{"compound": "Ti4CO5", "space_group": "P-1", "method": "r2SCAN", "lattice parameter along the a axis [Å]": 2.987, "b [Å]": 5.958, "c-axis lattice parameter [Å]": 6.493}
{"compound": "Ag5Pt", "space_group": "P-62m", "method": "r2SCAN", "lattice parameter along the a axis [Å]": 4.979, "c-axis lattice parameter [Å]": 4.720, "mass per unit volume [g cm⁻³]": 12.03, "mean nearest-neighbour distance [Å]": 2.847, "minimum atomic pair distance r_min [Å]": 2.822}
{"compound": "ZnY6GeN8", "space_group": "P-42m", "system": "Si substituting for Ge (Si_Ge), 1 in 4", "method": "r2SCAN", "lattice parameter along the a axis [Å]": 5.097, "c-axis lattice parameter [Å]": 10.08, "average of the 4 shortest interatomic distances from the doping site [Å]": 1.813, "per-atom volume change ΔV/V0 [%]": -0.591}
{"compound": "Zn3AuRhIrZr3", "space_group": "P3", "system": "Fe substituting for Ir (Fe_Ir), 1 in 6", "method": "r2SCAN", "lattice parameter along the a axis [Å]": 7.290, "c-axis lattice parameter [Å]": 3.355, "average of the 9 shortest interatomic distances from the doping site [Å]": 2.674, "per-atom volume change ΔV/V0 [%]": -0.645}
{"compound": "W2SiN", "space_group": "P2", "method": "r2SCAN", "lattice parameter along the a axis [Å]": 2.773, "b [Å]": 6.178, "c-axis lattice parameter [Å]": 2.999, "mass per unit volume [g cm⁻³]": 13.25, "mean nearest-neighbour distance [Å]": 2.268, "avg. distance from N to its 6 NNs [Å]": 2.171}
{"compound": "RuTiBa2O6", "space_group": "P4/mmm", "system": "F substituting for O (F_O) (next to 2 Ru), 1 in 18", "method": "r2SCAN", "lattice parameter along the a axis [Å]": 4.004, "c-axis lattice parameter [Å]": 8.027, "average of the 2 shortest interatomic distances from the doping site [Å]": 2.149, "per-atom volume change ΔV/V0 [%]": 1.105}
{"compound": "D03 Fe3Ge", "system": "Ga substituting for Ge (Ga_Ge), 1 in 8", "method": "r2SCAN", "lattice parameter along the a axis [Å]": 5.754, "average of the 8 shortest interatomic distances from the doping site [Å]": 2.501, "per-atom volume change ΔV/V0 [%]": 0.094}
{"compound": "Zn3CdSe4", "space_group": "Pmm2", "method": "r2SCAN", "lattice parameter along the a axis [Å]": 4.070, "b [Å]": 8.188, "c-axis lattice parameter [Å]": 5.793}
{"compound": "Ag5Pt3", "space_group": "P4/mmm", "method": "r2SCAN", "lattice parameter along the a axis [Å]": 2.822, "c-axis lattice parameter [Å]": 16.48, "mass per unit volume [g cm⁻³]": 14.22, "mean nearest-neighbour distance [Å]": 2.805, "minimum atomic pair distance r_min [Å]": 2.776}
{"compound": "Zn3CdTe4", "space_group": "Pmm2", "method": "r2SCAN", "lattice parameter along the a axis [Å]": 4.393, "b [Å]": 8.817, "c-axis lattice parameter [Å]": 6.221}
{"compound": "Cd3BeSe4", "space_group": "P-43m", "method": "r2SCAN", "lattice parameter along the a axis [Å]": 5.882}
{"compound": "CoTi3Zr3Se2", "space_group": "P31m", "method": "r2SCAN", "lattice parameter along the a axis [Å]": 7.155, "c-axis lattice parameter [Å]": 3.508}
{"compound": "HfZrTa2Ge2", "space_group": "I4mm", "system": "W substituting for Ta, 1 in 10", "method": "r2SCAN", "lattice parameter along the a axis [Å]": 3.861, "c-axis lattice parameter [Å]": 14.76, "average of the 8 shortest interatomic distances from the doping site [Å]": 2.726, "per-atom volume change ΔV/V0 [%]": -0.469}
{"compound": "Pt3Nb", "space_group": "I4/mmm", "system": "Pd substituting for Pt (Pd_Pt) (site 1 of 2), 3.7% Pd", "method": "r2SCAN", "lattice parameter along the a axis [Å]": 3.939, "c-axis lattice parameter [Å]": 8.055, "average of the 12 shortest interatomic distances from the doping site [Å]": 2.803, "per-atom volume change ΔV/V0 [%]": -0.102}
{"compound": "Hg3ZnS4", "space_group": "Cm", "method": "HSE06", "lattice parameter along the a axis [Å]": 13.60, "b [Å]": 4.086, "c-axis lattice parameter [Å]": 7.105, "mass per unit volume [g cm⁻³]": 6.787, "mean nearest-neighbour distance [Å]": 2.457, "conventional unit-cell parameter β [deg]": 99.77}
{"compound": "MgLa2Ir3Ga4", "space_group": "P-4m2", "method": "r2SCAN", "lattice parameter along the a axis [Å]": 4.206, "c-axis lattice parameter [Å]": 11.06, "mass per unit volume [g cm⁻³]": 9.829, "mean nearest-neighbour distance [Å]": 2.690, "avg. distance from Ir to its 5 NNs [Å]": 2.592}
{"compound": "InMnVF6", "space_group": "P312", "method": "r2SCAN", "lattice parameter along the a axis [Å]": 5.489, "c-axis lattice parameter [Å]": 5.725}
{"compound": "Zr3GeN", "space_group": "Cmcm", "system": "C substituting for N (C_N), 1 in 6", "method": "r2SCAN", "lattice parameter along the a axis [Å]": 3.498, "b [Å]": 11.20, "c-axis lattice parameter [Å]": 8.676, "average of the 6 shortest interatomic distances from the doping site [Å]": 2.309, "per-atom volume change ΔV/V0 [%]": 0.595}
{"compound": "MgZn7S4Se4", "space_group": "Cm", "system": "P substituting for S (site 2 of 4), 1 in 8", "method": "r2SCAN", "lattice parameter along the a axis [Å]": 14.46, "b [Å]": 3.925, "c-axis lattice parameter [Å]": 13.66, "average of the 4 shortest interatomic distances from the doping site [Å]": 2.324, "per-atom volume change ΔV/V0 [%]": 0.093}
{"compound": "IrTa", "space_group": "Pmma", "system": "Au substituting for Ir (Au_Ir) (site 1 of 2), 1 in 12", "method": "r2SCAN", "lattice parameter along the a axis [Å]": 13.79, "b [Å]": 2.856, "c-axis lattice parameter [Å]": 4.852, "average of the 12 shortest interatomic distances from the doping site [Å]": 2.837, "per-atom volume change ΔV/V0 [%]": 0.452}
{"compound": "SnTi2Pb3O9", "space_group": "Pmm2", "system": "S substituting for O (S_O) (site 6 of 6), 1 in 18", "method": "r2SCAN", "lattice parameter along the a axis [Å]": 3.899, "b [Å]": 11.62, "c-axis lattice parameter [Å]": 4.750, "average of the 2 shortest interatomic distances from the doping site [Å]": 2.632, "per-atom volume change ΔV/V0 [%]": 9.387}
{"compound": "MoW2NbS8", "space_group": "Imm2", "method": "r²SCAN+D3(BJ)", "lattice parameter along the a axis [Å]": 3.212, "b [Å]": 24.43, "c-axis lattice parameter [Å]": 5.566}
{"compound": "Al4PtRu3", "space_group": "R-3m", "method": "r2SCAN", "lattice parameter along the a axis [Å]": 4.227, "c-axis lattice parameter [Å]": 20.74, "mass per unit volume [g cm⁻³]": 9.408, "mean nearest-neighbour distance [Å]": 2.554, "minimum atomic pair distance r_min [Å]": 2.527}
{"compound": "Mn3Zn2Ga2", "space_group": "C2/m", "method": "PBEsol", "lattice parameter along the a axis [Å]": 8.999, "b [Å]": 3.498, "c-axis lattice parameter [Å]": 5.875}
{"compound": "Ni2YbB2C", "space_group": "I4/mmm", "system": "Fe substituting for Ni (Fe_Ni), 25% Fe", "method": "r2SCAN", "remark": "doubtful", "lattice parameter along the a axis [Å]": 3.501, "c-axis lattice parameter [Å]": 10.33, "average of the 4 shortest interatomic distances from the doping site [Å]": 2.000, "per-atom volume change ΔV/V0 [%]": 0.036}
{"compound": "Al10NiMo", "space_group": "R-3", "system": "Co substituting for Ni (Co_Ni), 1 in 4", "method": "r2SCAN", "lattice parameter along the a axis [Å]": 4.886, "c-axis lattice parameter [Å]": 25.94, "average of the 12 shortest interatomic distances from the doping site [Å]": 2.725, "per-atom volume change ΔV/V0 [%]": -0.351}
{"compound": "La6NO5", "space_group": "C2/m", "method": "r2SCAN", "lattice parameter along the a axis [Å]": 6.329, "b [Å]": 10.97, "c-axis lattice parameter [Å]": 6.343}
{"compound": "Pd5Sn", "space_group": "C2/m", "system": "In substituting for Pd (site 3 of 3), 1 in 30", "method": "r2SCAN", "lattice parameter along the a axis [Å]": 8.841, "b [Å]": 4.037, "c-axis lattice parameter [Å]": 5.593, "average of the 12 shortest interatomic distances from the doping site [Å]": 2.847, "per-atom volume change ΔV/V0 [%]": 1.155}
{"compound": "Cu3Pt4Cr", "space_group": "C2/m", "system": "Au substituting for Cu (Au_Cu) (next to 4 Cr and 8 Pt), 1 in 12", "method": "PBEsol", "lattice parameter along the a axis [Å]": 5.470, "b [Å]": 5.470, "c-axis lattice parameter [Å]": 7.748, "average of the 12 shortest interatomic distances from the doping site [Å]": 2.723, "per-atom volume change ΔV/V0 [%]": 1.382}
{"compound": "Mo3NbS8", "system": "ultrathin sheet", "method": "r2SCAN", "lattice parameter along the a axis [Å]": 3.239, "b [Å]": 11.22, "vertical distance between the top and bottom atoms [Å]": 3.113}
{"compound": "Ni4PdFe3", "space_group": "Pmma", "method": "r2SCAN", "lattice parameter along the a axis [Å]": 8.278, "b [Å]": 5.120, "c-axis lattice parameter [Å]": 4.391}
{"compound": "RhMoZr2", "space_group": "P4/mmm", "method": "r2SCAN", "lattice parameter along the a axis [Å]": 3.307, "c-axis lattice parameter [Å]": 6.608}